Simulation summary

With ωB97X, we obtain for a Se atom occupying a S lattice site in palladium sulfide (space group P4₂/mmc, no. 131) (with 12.5% selenium) a theoretical maximum bandgap in the neighbourhood of the Fermi energy of 5.004 eV and a theoretical energy gap between occupied and unoccupied states of 5.004 eV. Experiment gives PdS (P42/m) a band gap of 1.6 eV (approximate, n-type).